{"compound": "the gas-phase reaction Si(OH)(OMe)3 → Si(OMe)3 + OH", "method": "CCSD(T)//PBE0-D3(BJ)", "remark": "not checked against measurements", "DH_298 (bond dissociation enthalpy) [kJ mol⁻¹]": 577.2}